- cubic LiYGe [F-43m]: r2SCAN+rVV10 average volume per atom 23.7 Å³ per atom
- tetragonal LiPd2Tl(101) surface [I4/mmm]: r²SCAN work function 3.32 eV
- ThZn12 [I4/mmm]: r²SCAN magnetization M 0.00 μB/atom
- TiNb7 [I4/mmm]: LDA average volume per atom 17.0 Å³ per atom